Simulation summary

We ran r2SCAN+rVV10 on LaSbSe (P4/nmm, No. 129) and found that its lanthanum electric field gradient (Vzz) is 0.89 ×10²¹ V/m², its EFG asymmetry parameter η at the La site is 0.00, its magnitude of CQ(La) is 4.46 MHz, its highest La NQR frequency is 0.955 MHz, its antimony electric field gradient (Vzz) is -44.0 ×10²¹ V/m² and its EFG asymmetry parameter η at the Sb site is 0.00. When Pu2Ti2O7 (C2/m, No. 12) is calculated with r2SCAN+U, the titanium electric field gradient (Vzz) is 3.21 ×10²¹ V/m², the EFG asymmetry parameter η at the Ti site is 0.10, the magnitude of CQ(Ti) is 19.1 MHz and the highest Ti NQR frequency is 4.10 MHz. When SrMg5Zn2 (Immm) is calculated with r²SCAN, the strontium electric field gradient (Vzz) is 4.08 ×10²¹ V/m², the EFG asymmetry parameter η at the Sr site is 0.13, the magnitude of CQ(Sr) is 30.1 MHz, the highest Sr NQR frequency is 5.01 MHz, the zinc electric field gradient (Vzz) is 1.46 ×10²¹ V/m² and the EFG asymmetry parameter η at the Zn site is 0.34. We ran r2SCAN+rVV10 on AcPSe (I4mm, No. 107) and found that its phosphorus electric field gradient (Vzz) is -12.7 ×10²¹ V/m² and its EFG asymmetry parameter η at the P site is 0.59. We ran r2SCAN+rVV10 on C14H10ClN3S2 (P21) and found that its chlorine electric field gradient (Vzz) is 34.8 ×10²¹ V/m², its EFG asymmetry parameter η at the Cl site is 0.11, its magnitude of CQ(Cl) is 68.7 MHz and its highest Cl NQR frequency is 34.4 MHz. We ran r²SCAN on TaRhAl2 (P4/mmm, No. 123) and found that its tantalum electric field gradient (Vzz) is 19.4 ×10²¹ V/m², its EFG asymmetry parameter η at the Ta site is 0.00, its magnitude of CQ(Ta) is 1485 MHz, its highest Ta NQR frequency is 318 MHz, its rhodium electric field gradient (Vzz) is 6.82 ×10²¹ V/m² and its EFG asymmetry parameter η at the Rh site is 0.00. We ran r²SCAN on Mg3PdPt2 (P4/mmm, No. 123) and found that its palladium electric field gradient (Vzz) is 6.69 ×10²¹ V/m², its EFG asymmetry parameter η at the Pd site is 0.00, its magnitude of CQ(Pd) is 107 MHz and its highest Pd NQR frequency is 32.0 MHz. We ran r2SCAN+U on NaPu2F6 (I4/mmm, No. 139) and found that its sodium electric field gradient (Vzz) is 0.14 ×10²¹ V/m², its EFG asymmetry parameter η at the Na site is 0.40, its magnitude of CQ(Na) is 0.343 MHz and its highest Na NQR frequency is 0.176 MHz.